* Cl-Si(100) surface (2×1, 1 Cl on each dimer atom), etch step (*Si)2(*SiCl)SnCl + Cl2(g) → (*Si)2SnCl2 + *SiCl2 (Cl2 breaking the Sn-Si dimer bond; Sn in place of the reacting Si atom), 1.18 nm² supercell: r²SCAN+rVV10 (remark: other bonds change too; the product isn't quite the equation's) zero-point correction to the reaction energy (from the separated reactants to the product) 0.03 eV
* otherwise clean Ge(111)-2×2 with adatoms, reaction I* + H* → HI(g) (recombinative desorption) at an adatom and the nearest rest atom (Ge-I and Ge-H), surface cell area 1.66 nm²: r²SCAN+rVV10 zero-point correction to the reaction energy (to the separated products) -0.09 eV